DFT results

We ran hybrid DFT (HSE06) on the (010) surface of NbCo in Pnma (4.0 Å film) and found that its electron work function is 4.56 eV.
We ran DFT-LDA on a neutral Cu vacancy in a sheet of CuI (36-atom cell) and found that its calculated maximum bandgap in the neighbourhood of the Fermi energy is 2.064 eV and its calculated E$_{gap}$ (HOMO-LUMO) is 0.000 eV.
When Ca$_2$BiF (001) in P2$_1$/c (6.9 Å thick film) is calculated with hybrid DFT (HSE06), the E$_{vac}$ − E$_{VBM}$ is 3.74 eV.
When a (0001) surface slab of Mn$_2$Ga$_2$Sn (slab thickness of about 15 Å, surface indexed in the ordered cell) is calculated with vdW-DF2, the electronic density of states near the Fermi level (within about 0.2 eV) is 0.753 states/eV per atom, the DOS spin polarization near E$_F$ is -27.09 % and the largest on-site spin moment is 2.454 Bohr magnetons.
We ran r2SCAN+D3(BJ)+SOC on Rh$_2$PdZn$_3$ (110) in P4/mmm (8.4 Å thick film) and found that its electron work function is 4.75 eV.
When a neutral As vacancy (site 1 of 4) in Ga3PAs2 in Pm (24-atom cell, from the pure elements) is calculated with DFT (r2SCAN), the formation energy is 3.48 eV.
We ran PBEsol+SOC on the (110) surface of FeCoAl2 in Fm-3m (4.0 Å film) and found that its electron work function is 4.55 eV.
When $\mathrm{I_{Te}}$ (site 2 of 2) in W$_2$S$_2$SeTe in P3m1 (1 out of 6) is calculated with DFT-LDA (remark: doubtful), the total spin moment m$_s$ of the cell is 0.000 Bohr magnetons and the largest on-site spin moment is 0.000 Bohr magnetons.
We ran hybrid DFT (HSE06) on a (101) film of Mn2Co4Ga2C (about 8 Å thick (on the ordered crystal's own axes), with Rh for the outermost Co) and found that its net magnetic moment μ is 1.10 μB/atom.
When the (11-20) surface of Rh2Zn4GeSi in P-6m2 (10.2 Å film) is calculated with hybrid DFT (HSE06) (remark: doubtful: it includes the strain energy of another functional's geometry), the E$_{surf}$ is 1.39 J/m^2.
We ran hybrid DFT (HSE06) on $\mathrm{V_{Zr}}^{0}$ (site 3 of 8) in Zr$_7$As$_4$ in P$\bar{1}$ (44-atom simulation cell, Zr-rich chemical potentials) (remark: doubtful: it includes the strain energy of another functional's geometry) and found that its formation energy is 2.67 eV.
We ran DFT (PBEsol) on $\mathrm{Pt_{Al}}$ (site 4 of 7) in MoAl$_4$ in Cm (1 out of 24) and found that its electronic density of states near the Fermi level (within about 0.4 eV) is 0.421 states/eV per atom.
When In substituting for Ag (next to 12 Ag) in Ag2Al in P4/nmm (1 in 16) is calculated with DFT (r2SCAN), the lattice parameter a is 2.868 Å, the lattice constant c is 12.39 Å, the mean dopant-site bond length (CN = 12) is 2.941 Å and the relative change in mean atomic volume is 1.003 %.
We ran DFT (PBEsol) on GaAl$_4$P$_4$As in Cm and found that its average volume per atom is 20.9 Å3/atom.
When SrPdAs (11$\bar{2}$0) in P6$_3$/mmc (8.5 Å thick film) is calculated with hybrid DFT (HSE06), the electronic density of states near the Fermi level (within about 0.2 eV) is 0.342 states/eV per atom.
We ran vdW-DF-C09 on Mn$_3$Co in P4/mmm (remark: doubtful) and found that its electronic density of states near the Fermi level (within about 0.2 eV) is 0.955 states/eV per atom, its average Fermi velocity is 2.043 10⁵ m/s, its DOS spin polarization near E$_F$ is 67.60 % and its largest on-site spin moment is 2.381 Bohr magnetons.